C6Cl6 [P21/c], +0.5% biaxial strain in the (100) plane
functional: rVV10
strain energy: 0.054 meV/atom
average in-plane normal stress (+ tensile, − compressive): 0.122 GPa

ScAl6BAs8 [P3m1]
functional: MGGAC
hole conductivity effective mass (directional harmonic mean): 0.361 m_0

Cs2NaLi2Br5 (cesium sodium lithium bromide) [P1], ε_[100] = -1.5%, uniaxial
functional: evGW0@r²SCAN
theoretical direct band gap: 7.128 eV

TiMn2Ga [Fm-3m], on the lattice of TiRu2Ga
functional: GGA-PBEsol
remark: doubtful
compression modulus: 113 GPa

intermetallic NiAgPd2In2 [P3m1]
functional: HISS
D(E) averaged from about 0.2 eV below to about 0.2 eV above EF: 0.301 states/eV per atom

orpiment (As2S3), under biaxial strain of -2% in the (010) plane
functional: LMBJ
theoretical energy gap: 2.40 eV
expt.: unstrained As2S3 (monoclinic, P21/c): band gap = 2.5 eV

Zr5VC6 [C2/m], -1.5% biaxial strain in the (001) plane
functional: GGA-PBEsol
D(E) averaged from about 0.4 eV below to about 0.4 eV above EF: 0.278 states/eV per atom
strain energy: 9.487 meV/atom
average in-plane normal stress (+ tensile, − compressive): -8.086 GPa

intermetallic Fe5Sn [P-3m1], under biaxial strain of -4.5% in the (0001) plane, other dimensions fixed
functional: GGA-PBEsol
net spin moment: 1.70 μ_B/atom